DFT results

1. rhombohedral Al2Ga3As2Sb3 (No. 160), (11-20) slab, 8.5 Å slab: PBE surface formation energy 0.47 J m-2
2. tetragonal ordered HgS0.8Te0.2 (No. 119), substitutional Bi on the Te site, 1/5 substitution: LDA (remark: doubtful: the moment doesn't fit the electron count, so bands are partly filled on this k-mesh) total spin magnetic moment of the cell 0.695 μB, highest spin magnetic moment among all atomic sites 0.207 μB
3. monoclinic Ga8P3As3Sb2 (No. 6), neutral Ga-site vacancy (site 6 of 8), 32-atom cell, chemical potentials of the pure elements: r2SCAN (remark: doubtful) formation enthalpy 2.81 eV
4. BiSbSTe2, 2D form: SCAN VBM depth below vacuum 5.30 eV
5. rhombohedral ordered Hf0.4Ti0.6N (No. 166): r2SCAN+rVV10 DOS within ~0.4 eV of EF 0.381 states/eV per atom
6. tetragonal Ru2LaP2 (No. 139): r2SCAN DOS within ~0.2 eV of EF 0.501 states/eV per atom
7. antiperovskite AuCa3N: PBE DOS within ~0.4 eV of EF 0.517 states/eV per atom
8. SnZnSe2 (R3m), sheet, 4 layers: HSE06 (remark: doubtful: the step to a band edge, which was taken from another method's bands, may not hold here) calculated energy band gap 0.00 eV
9. orthorhombic Cd2Y2Cs2TeSe5 (No. 38): PBE Te–neighbour distance averaged over the 3 closest atoms 2.950 Å
10. rhombohedral boron nitride, 2D form, layer count 4: rev-vdW-DF2 (remark: doubtful) E_vac − E_CBM 1.61 eV [experimental value: BN (cubic, F-43m): electron affinity -0.3 eV]
11. monoclinic PtCo2Fe3 (No. 10): PBE lattice constant a 6.440 Å, unit-cell edge length b 2.791 Å, lattice constant c 8.460 Å, calculated density 10.70 g/cm3, average nearest-neighbor distance 2.483 Å, interaxial angle β in the conventional cell 101.2 degrees
12. rhombohedral ZnSiN2 (zinc silicon nitride) (No. 166): HSE06@PBE calculated direct band gap 4.270 eV